Computed values

r2SCAN+rVV10 predicts that hexagonal CsRb4KSb2 [P-6m2] has a formation energy of -0.5 eV atom⁻¹.

r2SCAN+rVV10 predicts that tetragonal La4InTe3 [I4/mmm] has an elastic tensor component C11 of 142 GPa, an elastic tensor component C12 of 14.0 GPa, an elastic tensor component C13 of 12.5 GPa, an elastic tensor component C33 of 138 GPa, an elastic tensor component C44 of 15.4 GPa and an elastic tensor component C66 of 16.2 GPa.